Simulation summary

orthorhombic AlAs$_{3}$GaIn in C222$_{1}$, orthorhombic by MACE-MPA-0 (machine-learned potential) => Debye temperature derived from elastic moduli 271.0 K
rhombohedral Ga$_{3}$N$_{7}$Sc$_{4}$ in R3m, rhombohedral by PBEsol => Debye temperature derived from elastic moduli 723.5 K
TiSiN2O in Cc by r2SCAN => Debye temperature derived from elastic moduli 572.2 K
CoAl3 in Cmcm by r2SCAN => Debye temperature derived from elastic moduli 556.5 K
trigonal C$_{4}$GeHfZr$_{2}$ in P3m1, trigonal by PBEsol => Debye temperature derived from elastic moduli 366.0 K
orthorhombic Si$_{6}$TaW$_{2}$ in C222, orthorhombic by PBEsol => Debye temperature derived from elastic moduli 563.7 K
tetragonal Cs$_{2}$GeMgTe$_{4}$ in I$\bar{4}$2m, tetragonal by PBEsol => Debye temperature derived from elastic moduli 128.6 K
tetragonal Al$_{3}$BN$_{2}$P$_{2}$ in P$\bar{4}$m2, tetragonal by PBEsol => Debye temperature derived from elastic moduli 789.3 K